| Crystal | Case | Method | Total intrinsic atomic orbital charge on the outer waters [e] |
|---|---|---|---|
| aqueous [Ca(C2H7O7P2)(H2O)5]⁺ ion | pentagonal bipyramidal, singlet, ligand bound by 2 phosphoryl O, protonated at alcohol O and phosphoryl O ×3; ligand, in any protonation state: 1-hydroxyethane-1,1-diphosphonate | ωB97M-V/SMD//B3LYP-D4 with 12 explicit outer waters | 0.56 |